DFT results

## gas-phase dissociative electron attachment e⁻ + TiCpMe → TiCp⁻ + CH3
PBE0-D3(BJ)//ωB97X-D3(BJ) results
remark: not checked against measurements; a ground state's spin is unsure
thermodynamic energy threshold E_thr at 0 K: 2.57 eV

## gas-phase ion-pair formation e⁻ + GaH3(NMe3) → GaH3⁻ + NMe3⁺ + e⁻
ωB97M-V//ωB97X-D3(BJ) results
remark: not checked against measurements
thermodynamic energy threshold E_thr at 0 K: 8.53 eV

## gas-phase ion-pair formation e⁻ + SiEt(OMe)3 → Si(OMe)3⁺ + C2H5⁻ + e⁻
PBE0-D3(BJ)//ωB97X-D3(BJ) results
remark: not checked against measurements
thermodynamic energy threshold E_thr at 0 K: 10.34 eV

## capture of a free electron by vapor-phase AsH2(SiH3) with dissociation to AsH2⁻ + SiH3
CCSD(T)//ωB97X-D3(BJ) results
remark: not checked against measurements
thermodynamic energy threshold E_thr at 0 K: 1.49 eV

## the gas-phase dissociative electron attachment e⁻ + SiHCl3 → SiHCl2 + Cl⁻
ωB97M-V//ωB97X-D3(BJ) results
remark: not checked against measurements
thermodynamic energy threshold E_thr at 0 K: 1.20 eV

## dipolar dissociation (DD) channel e⁻ + AlH2(SH) → [SH]⁻ + [AlH2]⁺ + e⁻ (gas phase)
r2SCAN-D4//ωB97X-D3(BJ) results
remark: not checked against measurements
thermodynamic energy threshold E_thr at 0 K: 9.07 eV

## gas-phase dissociative electron attachment e⁻ + SiCl3(dmp) → SiCl3 + dmp⁻, dmp: 3-dimethylaminopropyl
B2GP-PLYP-D3(BJ)//ωB97X-D3(BJ) results
remark: not checked against measurements
thermodynamic energy threshold E_thr at 0 K: 3.97 eV

## gas-phase dissociative ionization e⁻ + Ru(EtCp)Et(CO) → RuEt(CO)⁺ (rearranged) + EtCp + 2 e⁻
r2SCAN-D4//ωB97X-D3(BJ) results
remark: not checked against measurements; a ground state's spin is unsure
thermodynamic energy threshold E_thr at 0 K: 10.90 eV

## gas-phase dissociative electron attachment e⁻ + BMe2(NH3) → BMe2⁻ + NH3
B2GP-PLYP-D3(BJ)//ωB97X-D3(BJ) results
remark: not checked against measurements
thermodynamic energy threshold E_thr at 0 K: 0.81 eV

## the gas-phase dissociative electron attachment e⁻ + SiH2(OMe2) → SiH2⁻ + Me2O
r2SCAN-D4//ωB97X-D3(BJ) results
remark: not checked against measurements
thermodynamic energy threshold E_thr at 0 K: -0.47 eV

## gas-phase dissociative ionization e⁻ + GaMe2(OiPr) → GaMe2⁺ + OiPr + 2 e⁻
B2GP-PLYP-D3(BJ)//ωB97X-D3(BJ) results
remark: not checked against measurements
thermodynamic energy threshold E_thr at 0 K: 10.10 eV

## gas-phase dissociative ionization e⁻ + ZnH(SiMe3) → Zn(SiMe3) + H⁺ + 2 e⁻
B2GP-PLYP-D3(BJ)//ωB97X-D3(BJ) results
remark: not checked against measurements
thermodynamic energy threshold E_thr at 0 K: 16.65 eV

## the gas-phase dissociative ionization e⁻ + MoO2(NH2) → MoO2⁺ + NH2 + 2 e⁻
r2SCAN-D4//ωB97X-D3(BJ) results
remark: not checked against measurements
thermodynamic energy threshold E_thr at 0 K: 12.77 eV

## gas-phase EI fragmentation GeFCl3 + e⁻ → [GeCl3]⁺ + F + 2e⁻
PBE0-D3(BJ)//ωB97X-D3(BJ) results
remark: not checked against measurements
thermodynamic energy threshold E_thr at 0 K: 13.43 eV

## gas-phase dissociative electron attachment e⁻ + SiMeI2 → SiI2 + CH3⁻
ωB97M-V//ωB97X-D3(BJ) results
remark: not checked against measurements
thermodynamic energy threshold E_thr at 0 K: 1.99 eV

## ionizing collision of an electron with a free ScOCl molecule producing ScO + Cl⁺ + 2e
r2SCAN-D4//ωB97X-D3(BJ) results
remark: not checked against measurements
thermodynamic energy threshold E_thr at 0 K: 17.87 eV

## electron-impact polar dissociation of CO gas to O⁻ + C⁺
CCSD(T)//ωB97X-D3(BJ) results
remark: not checked against measurements
thermodynamic energy threshold E_thr at 0 K: 20.81 eV

## gas-phase dissociative electron attachment e⁻ + Hf(iPr)(OMe)3 → Hf(iPr)(OMe)2⁻ + OCH3
B2GP-PLYP-D3(BJ)//ωB97X-D3(BJ) results
remark: not checked against measurements
thermodynamic energy threshold E_thr at 0 K: 5.08 eV

## the gas-phase dissociative ionization e⁻ + ZnMe(hfac) → Zn(hfac)⁺ + CH3 + 2 e⁻, hfac: hexafluoroacetylacetonato
ωB97M-V//ωB97X-D3(BJ) results
remark: not checked against measurements
thermodynamic energy threshold E_thr at 0 K: 11.02 eV

## gas-phase dissociative electron attachment e⁻ + (SiH2O)3 → H5O3Si3⁻ (SMILES O1[SiH]O[SiH2]O[SiH2]1) + H, parent molecule: cyclotrisiloxane
B2GP-PLYP-D3(BJ)//ωB97X-D3(BJ) results
remark: not checked against measurements
thermodynamic energy threshold E_thr at 0 K: 2.36 eV

## the gas-phase ion-pair formation e⁻ + InMe(NMe2)2 → InMe(NMe2)⁺ + NMe2⁻ + e⁻
PBE0-D3(BJ)//ωB97X-D3(BJ) results
remark: not checked against measurements
thermodynamic energy threshold E_thr at 0 K: 8.02 eV

## gas-phase ion-pair formation e⁻ + AsH2Me → AsH2⁻ + CH3⁺ + e⁻
B2GP-PLYP-D3(BJ)//ωB97X-D3(BJ) results
remark: not checked against measurements
thermodynamic energy threshold E_thr at 0 K: 11.23 eV

## gas-phase dissociative electron attachment e⁻ + Si(CH2tBu)Cl3 → SiCl3⁻ + CH2tBu
B2GP-PLYP-D3(BJ)//ωB97X-D3(BJ) results
remark: not checked against measurements
thermodynamic energy threshold E_thr at 0 K: 0.96 eV

## dissociative electron attachment to gas-phase AsF4 yielding AsF3⁻ + F
B2GP-PLYP-D3(BJ)//ωB97X-D3(BJ) results
remark: not checked against measurements
thermodynamic energy threshold E_thr at 0 K: 0.78 eV